{"formula": "amorphous InGaZnO4 of low density (5.24 g/cm³)", "case": "O atom (bonded to 1 In and 3 Zn; 3.64 Å from the defect) at interstitial H (charge -1; as H on metal; nearest metals Zn at 1.6 Å, Zn at 1.8 Å, Zn at 3.3 Å, Ga at 3.4 Å and Ga at 3.7 Å)", "xc": "LAK on r2SCAN geometries", "remark": "such values missed their lab check; a learned potential made the glass; usually not the lowest form at this charge", "¹⁷O quadrupole coupling constant (C_Q) [MHz]": 2.35}